{"formula": "trigonal La₂LuTh", "sg": "P3̄m1", "xc": "PBEsol", "formation energy from the elements [eV per atom]": 0.06}
{"formula": "monoclinic potassium wolframate", "sg": "C2/m", "lab value": "formation enthalpy = -1510.3 kJ/mol", "xc": "r²SCAN+rVV10", "formation energy from the elements [eV per atom]": -2.39}
{"formula": "monoclinic calcium monoaluminate", "sg": "P2₁", "lab value": "CaAl2O4 (P21/c): formation enthalpy = -2326.3 kJ/mol (298.15 K)", "xc": "r2SCAN", "formation energy from the elements [eV per atom]": -3.31}
{"formula": "RbMoB3O8", "sg": "P1", "xc": "r2SCAN", "formation energy from the elements [eV per atom]": -2.38}
{"formula": "hexagonal Ba₃(BO₃)(PO₄)", "sg": "P6₃mc", "xc": "r2SCAN", "formation energy from the elements [eV per atom]": -3.06}
{"formula": "BaCaOsH6", "sg": "F-43m", "xc": "r2SCAN", "formation energy from the elements [eV per atom]": -0.62}
{"formula": "rhombohedral LuAgMgS₃", "sg": "R3m", "xc": "PBEsol", "formation energy from the elements [eV per atom]": -1.33}
{"formula": "B1 lead monoselenide", "lab value": "formation enthalpy = -103.2 kJ/mol (clausthalite, 298 K)", "xc": "r²SCAN+rVV10", "formation energy from the elements [eV per atom]": -0.67}
{"formula": "trigonal Cs₂Li₃MgAs₂", "sg": "P3m1", "xc": "r2SCAN", "formation energy from the elements [eV per atom]": -0.68}
{"formula": "Cs2ThBr6", "sg": "Fm-3m", "xc": "r²SCAN+rVV10", "formation energy from the elements [eV per atom]": -2.08}
{"formula": "orthorhombic TlIn₂Cl₃", "sg": "Cmcm", "xc": "vdW-DF-cx", "formation energy from the elements [eV per atom]": -0.96}
{"formula": "monoclinic yttrium ultraphosphate", "sg": "C2/c", "xc": "r2SCAN", "formation energy from the elements [eV per atom]": -2.54}
{"formula": "trigonal TaTeSe", "sg": "P3m1", "xc": "r²SCAN+rVV10", "formation energy from the elements [eV per atom]": -0.63}
{"formula": "monoclinic WTeBr₄", "sg": "Cc", "xc": "r²SCAN+rVV10", "formation energy from the elements [eV per atom]": -0.41}
{"formula": "ThRh2", "sg": "P63/mmc", "xc": "r2SCAN", "formation energy from the elements [eV per atom]": -0.84}
{"formula": "langasite-type La₃Ga₅ZrO₁₄", "xc": "r2SCAN", "formation energy from the elements [eV per atom]": -2.88}
{"formula": "K2TlAsOS2", "sg": "Cm", "xc": "r2SCAN", "formation energy from the elements [eV per atom]": -1.06}
{"formula": "KZn2O(BO3)", "sg": "R3", "xc": "r2SCAN", "formation energy from the elements [eV per atom]": -1.97}
{"formula": "Zr3Al2C4", "sg": "R-3m", "xc": "PBE", "formation energy from the elements [eV per atom]": -0.57}
{"formula": "tetragonal InSnTe₂", "sg": "I4₁/amd", "xc": "r2SCAN", "formation energy from the elements [eV per atom]": -0.31}
{"formula": "Ba2SrCl6", "sg": "P-62m", "xc": "r²SCAN+rVV10", "formation energy from the elements [eV per atom]": -3.00}
{"formula": "cubic Sc₃TlB", "sg": "Pm3̄m", "xc": "r2SCAN", "formation energy from the elements [eV per atom]": -0.44}
{"formula": "HgMoO4", "sg": "C2/c", "xc": "r2SCAN", "formation energy from the elements [eV per atom]": -1.58}
{"formula": "rhombohedral rubidium hexafluoroarsenate(V)", "sg": "R3̄", "xc": "r2SCAN", "formation energy from the elements [eV per atom]": -2.63}
{"formula": "orthorhombic YSeBr", "sg": "Pmmn", "xc": "r²SCAN+rVV10", "formation energy from the elements [eV per atom]": -2.17}
{"formula": "tetragonal Na₂Hg₃PbBi₄", "sg": "P4/mmm", "xc": "r2SCAN", "formation energy from the elements [eV per atom]": -0.07}
{"formula": "tetragonal silver gallium ditelluride", "sg": "P4̄m2", "lab value": "AgGaTe2 (I-42d): formation enthalpy = -140.2 kJ/mol", "xc": "HSE06", "formation energy from the elements [eV per atom]": -0.37}
{"formula": "orthorhombic YAlC", "sg": "Cmcm", "xc": "r²SCAN+rVV10", "formation energy from the elements [eV per atom]": -0.34}
{"formula": "rhombohedral MgPdF₆", "sg": "R3̄", "xc": "r2SCAN", "formation energy from the elements [eV per atom]": -2.36}
{"formula": "rhombohedral ScZrN", "sg": "R3m", "xc": "r2SCAN", "formation energy from the elements [eV per atom]": -1.37}
{"formula": "rhombohedral indium selenobromide", "sg": "R3m", "xc": "HSE06", "formation energy from the elements [eV per atom]": -0.78}
{"formula": "cubic Ge₃As₄", "sg": "P4̄3m", "xc": "r²SCAN+rVV10", "formation energy from the elements [eV per atom]": -0.01}